DFT results

* SrMg4Pd2 (P4_2/mnm, No. 136): r2SCAN meta-GGA mean atomic volume 22 Å3/atom